Simulation summary

Q: What does DFT-HSE06 give for SbBO$_{3}$ (space group P$\bar{1}$)?
A: The computed layer band gap is 4.85 eV.

Task: estimate the DFT-HSE06 result for Mo$_{2}$Sb$_{2}$O$_{11}$ (space group R$\bar{3}$m).
Answer: computed layer band gap 3.84 eV

Q: What does DFT-HSE06 give for Tl$_{2}$TiTeO$_{6}$ (space group R3)?
A: The computed layer band gap is 3.33 eV.

Q: What does DFT-HSE06 give for BiAlO$_{3}$ (space group R$\bar{3}$)?
A: The computed layer band gap is 4.50 eV.